PBEsol run on Ni2AgCuIn2 (No. 156) finished: elastic modulus C33 = 197.7 GPa, elastic modulus C44 = 26.57 GPa, Poisson's ratio from the Hill-averaged bulk and shear moduli = 0.418, aggregate compressional wave velocity VP = 4.114 km s⁻¹, polycrystalline transverse sound velocity = 1.544 km s⁻¹, ΘD (elastic) = 212.3 K
PBEsol run on MgCdHg3S5 (No. 160) finished: elastic modulus C33 = 90.35 GPa, elastic modulus C44 = 14.14 GPa, Poisson's ratio from the Hill-averaged bulk and shear moduli = 0.374, aggregate compressional wave velocity VP = 3.670 km s⁻¹, polycrystalline transverse sound velocity = 1.647 km s⁻¹, ΘD (elastic) = 190.0 K
PBEsol run on Sn3Sb2Se6 (No. 162) finished: elastic modulus C33 = 87.03 GPa, elastic modulus C44 = 27.65 GPa, Poisson's ratio from the Hill-averaged bulk and shear moduli = 0.309, aggregate compressional wave velocity VP = 3.395 km s⁻¹, polycrystalline transverse sound velocity = 1.783 km s⁻¹, ΘD (elastic) = 195.7 K
PBEsol run on Y4AuAl3 (No. 123) finished: elastic modulus C33 = 89.44 GPa, elastic modulus C44 = 56.55 GPa, Poisson's ratio from the Hill-averaged bulk and shear moduli = 0.296, aggregate compressional wave velocity VP = 4.532 km s⁻¹, polycrystalline transverse sound velocity = 2.439 km s⁻¹, ΘD (elastic) = 286.4 K
PBEsol run on BaIr2PdGa4 (No. 166) finished: elastic modulus C33 = 116.6 GPa, elastic modulus C44 = 45.29 GPa, Poisson's ratio from the Hill-averaged bulk and shear moduli = 0.287, aggregate compressional wave velocity VP = 3.959 km s⁻¹, polycrystalline transverse sound velocity = 2.165 km s⁻¹, ΘD (elastic) = 271.5 K
PBEsol run on BaTiBi3 (No. 194) finished: elastic modulus C33 = 64.46 GPa, elastic modulus C44 = 16.04 GPa, Poisson's ratio from the Hill-averaged bulk and shear moduli = 0.374, aggregate compressional wave velocity VP = 2.676 km s⁻¹, polycrystalline transverse sound velocity = 1.199 km s⁻¹, ΘD (elastic) = 129.0 K
PBEsol run on SrCaNF (R3m) finished: elastic modulus C33 = 101.0 GPa, elastic modulus C44 = 28.01 GPa, Poisson's ratio from the Hill-averaged bulk and shear moduli = 0.263, aggregate compressional wave velocity VP = 5.341 km s⁻¹, polycrystalline transverse sound velocity = 3.028 km s⁻¹, ΘD (elastic) = 391.9 K
r2SCAN run on Sc2Te3 (No. 148) finished: elastic modulus C33 = 69.95 GPa, elastic modulus C44 = 28.31 GPa, Poisson's ratio from the Hill-averaged bulk and shear moduli = 0.225, aggregate compressional wave velocity VP = 3.828 km s⁻¹, polycrystalline transverse sound velocity = 2.280 km s⁻¹, ΘD (elastic) = 240.1 K
PBEsol run on CuSnSb2 (I-42d) finished: elastic modulus C33 = 63.92 GPa, elastic modulus C44 = 11.09 GPa, Poisson's ratio from the Hill-averaged bulk and shear moduli = 0.433
PBEsol run on NaBC (No. 187) finished: elastic modulus C33 = 220.5 GPa, elastic modulus C44 = 47.55 GPa, Poisson's ratio from the Hill-averaged bulk and shear moduli = 0.186, aggregate compressional wave velocity VP = 10.35 km s⁻¹, polycrystalline transverse sound velocity = 6.423 km s⁻¹, ΘD (elastic) = 997.3 K
PBEsol run on SrNiGa3 (I4mm) finished: elastic modulus C33 = 117.3 GPa, elastic modulus C44 = 41.73 GPa, Poisson's ratio from the Hill-averaged bulk and shear moduli = 0.287
PBEsol run on LaAg8Te6 (No. 148) finished: elastic modulus C33 = 51.92 GPa, elastic modulus C44 = 10.83 GPa, Poisson's ratio from the Hill-averaged bulk and shear moduli = 0.336, aggregate compressional wave velocity VP = 2.524 km s⁻¹, polycrystalline transverse sound velocity = 1.254 km s⁻¹, ΘD (elastic) = 143.0 K
PBEsol run on Ge3Si2C (I-4m2) finished: elastic modulus C33 = 171.2 GPa, elastic modulus C44 = 77.27 GPa, Poisson's ratio from the Hill-averaged bulk and shear moduli = 0.233, empirical Vickers hardness estimate = 9.626 GPa, aggregate compressional wave velocity VP = 6.435 km s⁻¹, polycrystalline transverse sound velocity = 3.797 km s⁻¹
PBEsol run on ZrVAg (P4/nmm) finished: elastic modulus C33 = 158.1 GPa, elastic modulus C44 = 32.29 GPa, Poisson's ratio from the Hill-averaged bulk and shear moduli = 0.375, aggregate compressional wave velocity VP = 4.633 km s⁻¹, polycrystalline transverse sound velocity = 2.071 km s⁻¹, ΘD (elastic) = 269.3 K
PBEsol run on Cs2PoCl2Br4 (No. 139) finished: elastic modulus C33 = 16.58 GPa, elastic modulus C44 = 6.93 GPa, Poisson's ratio from the Hill-averaged bulk and shear moduli = 0.265, aggregate compressional wave velocity VP = 2.037 km s⁻¹, polycrystalline transverse sound velocity = 1.151 km s⁻¹, ΘD (elastic) = 116.2 K
PBEsol run on Sc2FeAl4Ge2 (No. 139) finished: elastic modulus C33 = 201.2 GPa, elastic modulus C44 = 49.85 GPa, Poisson's ratio from the Hill-averaged bulk and shear moduli = 0.258, aggregate compressional wave velocity VP = 6.397 km s⁻¹, polycrystalline transverse sound velocity = 3.656 km s⁻¹, ΘD (elastic) = 473.1 K
PBEsol run on Ti3Mo2Pt (No. 123) finished: elastic modulus C33 = 307.9 GPa, elastic modulus C44 = 32.91 GPa, Poisson's ratio from the Hill-averaged bulk and shear moduli = 0.397, aggregate compressional wave velocity VP = 5.142 km s⁻¹, polycrystalline transverse sound velocity = 2.121 km s⁻¹, ΘD (elastic) = 288.0 K
PBEsol run on MgSeO4 (No. 82) finished: elastic modulus C33 = 17.15 GPa, elastic modulus C44 = 5.92 GPa, Poisson's ratio from the Hill-averaged bulk and shear moduli = 0.272, aggregate compressional wave velocity VP = 2.937 km s⁻¹, polycrystalline transverse sound velocity = 1.643 km s⁻¹, ΘD (elastic) = 205.0 K
PBEsol run on CaRuP (No. 129) finished: elastic modulus C33 = 32.97 GPa, elastic modulus C44 = 48.72 GPa, Poisson's ratio from the Hill-averaged bulk and shear moduli = 0.181, aggregate compressional wave velocity VP = 4.848 km s⁻¹, polycrystalline transverse sound velocity = 3.026 km s⁻¹, ΘD (elastic) = 376.6 K
r²SCAN+rVV10 run on MnPd2O6 (No. 162) finished: elastic modulus C33 = 50.43 GPa, elastic modulus C44 = 19.37 GPa, largest single-site spin moment (m_max) = 2.876 μB, Poisson's ratio from the Hill-averaged bulk and shear moduli = 0.239
PBEsol run on Co2ZrGe2 (No. 139) finished: elastic modulus C33 = 297.3 GPa, elastic modulus C44 = 91.08 GPa, Poisson's ratio from the Hill-averaged bulk and shear moduli = 0.289, aggregate compressional wave velocity VP = 5.971 km s⁻¹, polycrystalline transverse sound velocity = 3.251 km s⁻¹, ΘD (elastic) = 446.1 K
PBEsol run on BaNi2Si (No. 194) finished: elastic modulus C33 = 120.5 GPa, elastic modulus C44 = 12.31 GPa, Poisson's ratio from the Hill-averaged bulk and shear moduli = 0.335, aggregate compressional wave velocity VP = 4.429 km s⁻¹, polycrystalline transverse sound velocity = 2.207 km s⁻¹, ΘD (elastic) = 275.4 K
r2SCAN run on Ga2SiSe (I-42d) finished: elastic modulus C33 = 103.8 GPa, elastic modulus C44 = 47.67 GPa, Poisson's ratio from the Hill-averaged bulk and shear moduli = 0.253, aggregate compressional wave velocity VP = 5.112 km s⁻¹, polycrystalline transverse sound velocity = 2.940 km s⁻¹, ΘD (elastic) = 341.2 K
HSEsol run on Ti4AgC3 (No. 194) finished: elastic modulus C33 = 331.2 GPa, elastic modulus C44 = 52.26 GPa, Poisson's ratio from the Hill-averaged bulk and shear moduli = 0.275
PBEsol run on Sc5In4Ga (No. 123) finished: elastic modulus C33 = 105.1 GPa, elastic modulus C44 = 61.75 GPa, Poisson's ratio from the Hill-averaged bulk and shear moduli = 0.265, aggregate compressional wave velocity VP = 4.698 km s⁻¹, polycrystalline transverse sound velocity = 2.658 km s⁻¹, ΘD (elastic) = 319.6 K
HISS run on CaYAsS (No. 160) finished: elastic modulus C33 = 117.4 GPa, elastic modulus C44 = 50.64 GPa, Poisson's ratio from the Hill-averaged bulk and shear moduli = 0.214, aggregate compressional wave velocity VP = 5.679 km s⁻¹, polycrystalline transverse sound velocity = 3.427 km s⁻¹, ΘD (elastic) = 389.9 K
PBEsol run on Ti4NbGa3 (No. 139) finished: elastic modulus C33 = 165.2 GPa, elastic modulus C44 = 106.4 GPa, Poisson's ratio from the Hill-averaged bulk and shear moduli = 0.315, aggregate compressional wave velocity VP = 5.679 km s⁻¹, polycrystalline transverse sound velocity = 2.954 km s⁻¹, ΘD (elastic) = 394.1 K
PBEsol run on Hf2ZrVN4 (No. 160) finished: elastic modulus C33 = 450.6 GPa, elastic modulus C44 = 207.2 GPa, Poisson's ratio from the Hill-averaged bulk and shear moduli = 0.254, aggregate compressional wave velocity VP = 6.865 km s⁻¹, polycrystalline transverse sound velocity = 3.943 km s⁻¹, ΘD (elastic) = 590.3 K
PBEsol run on CaLaPd4Ge2 (No. 187) finished: elastic modulus C33 = 79.37 GPa, elastic modulus C44 = 26.34 GPa, Poisson's ratio from the Hill-averaged bulk and shear moduli = 0.317, aggregate compressional wave velocity VP = 3.919 km s⁻¹, polycrystalline transverse sound velocity = 2.029 km s⁻¹, ΘD (elastic) = 251.2 K
PBEsol run on TiRh5Zn2 (No. 139) finished: elastic modulus C33 = 281.2 GPa, elastic modulus C44 = 145.9 GPa, Poisson's ratio from the Hill-averaged bulk and shear moduli = 0.295, aggregate compressional wave velocity VP = 5.873 km s⁻¹, polycrystalline transverse sound velocity = 3.168 km s⁻¹, ΘD (elastic) = 442.5 K
PBEsol run on CsScCdBr6 (No. 149) finished: elastic modulus C33 = 14.30 GPa, elastic modulus C44 = 5.08 GPa, Poisson's ratio from the Hill-averaged bulk and shear moduli = 0.340, aggregate compressional wave velocity VP = 2.322 km s⁻¹, polycrystalline transverse sound velocity = 1.143 km s⁻¹, ΘD (elastic) = 113.8 K
PBEsol run on CaCuBi (No. 189) finished: elastic modulus C33 = 99.42 GPa, elastic modulus C44 = 41.78 GPa, Poisson's ratio from the Hill-averaged bulk and shear moduli = 0.271, aggregate compressional wave velocity VP = 3.581 km s⁻¹, polycrystalline transverse sound velocity = 2.008 km s⁻¹, ΘD (elastic) = 234.7 K